Calculations on the (001) surface of FePt2Ni6 in C2/m (14.4 Å film) with SevenNet-0 (machine-learned potential) yield a surface energy σ of 1.6 J m-2.